{"formula": "gas-phase dissociative electron attachment e⁻ + B(vinyl)Cl2 → B(vinyl)Cl⁻ + Cl", "xc": "ωB97M-V//ωB97X-D3(BJ)", "remark": "not checked against measurements; a ground state's spin is unsure", "thermochemical threshold E_th(0 K) [eV]": 4.50}
{"formula": "dissociative electron capture by gaseous TeO₂Cl to give TeO₂ + Cl⁻", "xc": "PBE0-D3(BJ)//ωB97X-D3(BJ)", "remark": "not checked against measurements", "thermochemical threshold E_th(0 K) [eV]": -2.11}
{"formula": "the gas-phase dissociative ionization e⁻ + Al(C5Me5)Me2 → Al(C5Me5)Me + CH3⁺ + 2 e⁻", "xc": "PBE0-D3(BJ)//ωB97X-D3(BJ)", "remark": "not checked against measurements", "thermochemical threshold E_th(0 K) [eV]": 13.13}
{"formula": "ion-pair production in the gas phase (e + Se(SH)₂ → Se(SH)⁺ + SH⁻ + e)", "xc": "ωB97M-V//ωB97X-D3(BJ)", "remark": "not checked against measurements; a ground state's spin is unsure", "thermochemical threshold E_th(0 K) [eV]": 8.96}
{"formula": "the gas-phase dissociative ionization e⁻ + SiHBrI → SiHBr⁺ + I + 2 e⁻", "xc": "r2SCAN-D4//ωB97X-D3(BJ)", "remark": "not checked against measurements", "thermochemical threshold E_th(0 K) [eV]": 10.99}
{"formula": "dissociative electron capture by gaseous VOCl to give VCl + O⁻", "xc": "ωB97M-V//ωB97X-D3(BJ)", "remark": "not checked against measurements; unsure, as CCSD(T) disagrees", "thermochemical threshold E_th(0 K) [eV]": 4.84}
{"formula": "gas-phase dissociative electron attachment e⁻ + RhCp(C2H4)(CO) → Rh(C2H4)(CO)⁻ + Cp", "xc": "r2SCAN-D4//ωB97X-D3(BJ)", "remark": "not checked against measurements", "thermochemical threshold E_th(0 K) [eV]": 1.89}
{"formula": "free-electron attachment to gas-phase P(SH) producing the atomic phosphorus anion and neutral SH", "xc": "PBE0-D3(BJ)//ωB97X-D3(BJ)", "remark": "not checked against measurements; a ground state's spin is unsure", "thermochemical threshold E_th(0 K) [eV]": 2.10}
{"formula": "the gas-phase dissociative ionization e⁻ + CF3OCF=CF2 → CF2OCFCF2 + F⁺ + 2 e⁻", "case": "parent molecule: perfluoro(methyl vinyl ether)", "xc": "CCSD(T)//ωB97X-D3(BJ)", "thermochemical threshold E_th(0 K) [eV]": 22.79}
{"formula": "dissociative electron capture by gaseous SiH₂ClI to give SiH₂I + Cl⁻", "xc": "ωB97M-V//ωB97X-D3(BJ)", "remark": "not checked against measurements", "thermochemical threshold E_th(0 K) [eV]": 1.06}
{"formula": "dissociative electron ionisation of an isolated RuF₂(OH) molecule into RuF₂⁺, neutral OH and 2 outgoing electrons", "xc": "CCSD(T)//ωB97X-D3(BJ)", "remark": "not checked against measurements", "thermochemical threshold E_th(0 K) [eV]": 12.89}
{"formula": "ion-pair production in the gas phase (e + FeF(CO)₃ → CO⁺ + FeF(CO)₂⁻ + e)", "xc": "B2GP-PLYP-D3(BJ)//ωB97X-D3(BJ)", "remark": "not checked against measurements; a ground state's spin is unsure; spin-contaminated", "thermochemical threshold E_th(0 K) [eV]": 13.33}
{"formula": "gas-phase dissociative ionization e⁻ + hfac → CF3C(O)CHCO + CF3⁺ + 2 e⁻", "case": "parent molecule: the neutral radical of the hexafluoroacetylacetonato ligand", "xc": "PBE0-D3(BJ)//ωB97X-D3(BJ)", "remark": "not checked against measurements", "thermochemical threshold E_th(0 K) [eV]": 10.00}
{"formula": "gas-phase dissociative electron attachment e⁻ + ZnMe(SH) → ZnMe⁻ + SH", "xc": "B2GP-PLYP-D3(BJ)//ωB97X-D3(BJ)", "remark": "not checked against measurements", "thermochemical threshold E_th(0 K) [eV]": 2.88}
{"formula": "the gas-phase ion-pair formation e⁻ + CoF(NH2) → Co(NH2)⁺ + F⁻ + e⁻", "xc": "r2SCAN-D4//ωB97X-D3(BJ)", "remark": "not checked against measurements; an electronic state is unsure", "thermochemical threshold E_th(0 K) [eV]": 9.48}
{"formula": "gas-phase dissociative electron attachment e⁻ + Mo(iPr)F5 → MoF5⁻ + iPr", "xc": "r2SCAN-D4//ωB97X-D3(BJ)", "remark": "not checked against measurements", "thermochemical threshold E_th(0 K) [eV]": -1.67}
{"formula": "the gas-phase dissociative electron attachment e⁻ + NFCl2 → NFCl⁻ (as loosely held pieces) + Cl", "xc": "ωB97M-V//ωB97X-D3(BJ)", "remark": "not checked against measurements; a ground state's spin is unsure", "thermochemical threshold E_th(0 K) [eV]": -0.13}
{"formula": "gas-phase EI fragmentation AlHFCl + e⁻ → [AlHCl]⁺ + F + 2e⁻", "xc": "B2GP-PLYP-D3(BJ)//ωB97X-D3(BJ)", "remark": "not checked against measurements", "thermochemical threshold E_th(0 K) [eV]": 14.09}
{"formula": "the gas-phase dissociative ionization e⁻ + Ge(CH2Ph)Cl3 → GeCl3⁺ + CH2Ph + 2 e⁻", "xc": "ωB97M-V//ωB97X-D3(BJ)", "remark": "not checked against measurements", "thermochemical threshold E_th(0 K) [eV]": 11.34}
{"formula": "gas-phase dissociative electron attachment e⁻ + n-C6H14 → nBu⁻ + C2H5", "case": "parent molecule: hexane", "xc": "B2GP-PLYP-D3(BJ)//ωB97X-D3(BJ)", "remark": "not checked against measurements", "thermochemical threshold E_th(0 K) [eV]": 3.73}
{"formula": "the gas-phase dissociative electron attachment e⁻ + OsBr → Os + Br⁻", "xc": "ωB97M-V//ωB97X-D3(BJ)", "remark": "not checked against measurements; includes a large, rough spin-orbit shift", "thermochemical threshold E_th(0 K) [eV]": -0.34}
{"formula": "gas-phase dissociative electron attachment e⁻ + Mo(NtBu)F → Mo(NtBu) + F⁻", "xc": "B2GP-PLYP-D3(BJ)//ωB97X-D3(BJ)", "remark": "not checked against measurements; a ground state's spin is unsure; spin-contaminated", "thermochemical threshold E_th(0 K) [eV]": 2.88}
{"formula": "the gas-phase dissociative electron attachment e⁻ + CF3CO → CF3⁻ + CO", "case": "parent molecule: trifluoroacetyl radical", "xc": "B2GP-PLYP-D3(BJ)//ωB97X-D3(BJ)", "remark": "not checked against measurements", "thermochemical threshold E_th(0 K) [eV]": -1.42}
{"formula": "gas-phase dissociative electron attachment e⁻ + Pt(CO)2(CNMe) → Pt(CO)2⁻ + CNMe", "case": "CNMe: methyl isocyanide", "xc": "PBE0-D3(BJ)//ωB97X-D3(BJ)", "remark": "not checked against measurements", "thermochemical threshold E_th(0 K) [eV]": 0.26}